HSE06+D3(BJ) predicts that substitutional La on the Hf site (La(Hf)) (site 2 of 2) in Hf2TaSnS8 in P3m1, no. 156 (1 out of 8) has a density of states within about 0.4 eV of the Fermi energy of 0.209 states/eV per atom.

DFT (PBEsol) predicts that substitutional Sb on the Bi site (Sb(Bi)) in Pd9CuBi2 in P4/mmm, no. 123 (1 out of 4) has a density of states within about 0.4 eV of the Fermi energy of 0.677 states/eV per atom.

HSE06 hybrid DFT gives substitutional Mg on the Sn site (Mg(Sn)) in BaAg2GaSn in P4/nmm, no. 129 (doped with 12.5% magnesium) a density of states within about 0.4 eV of the Fermi energy of 0.393 states/eV per atom.

AM05 gives S substituting for C (site 5 of 8) in TaNbC2 in R3m (12.5% S) a density of states within about 0.4 eV of the Fermi energy of 0.351 states/eV per atom.

rMS-RPBEl gives substitutional Sn on the Zn site (Sn(Zn)) (5-fold site) in CaZn2Al2 in P4/nmm, no. 129 (doped with 12.5% tin) a density of states within about 0.4 eV of the Fermi energy of 0.294 states/eV per atom.

DFT-LDA predicts that Sn4As3S in Cmmm has a density of states within about 0.4 eV of the Fermi energy of 0.433 states/eV per atom.

DFT (PBEsol) gives substitutional Ta on the Rh site (Ta(Rh)) in B2 RhIn (doped with 3.12% tantalum) a density of states within about 0.4 eV of the Fermi energy of 0.471 states/eV per atom.

r2SCAN meta-GGA predicts that substitutional Pd on the Au site (Pd(Au)) in Au12Ge in Im-3, no. 204 (1 out of 24) (remark: doubtful) has a density of states within about 0.4 eV of the Fermi energy of 0.348 states/eV per atom.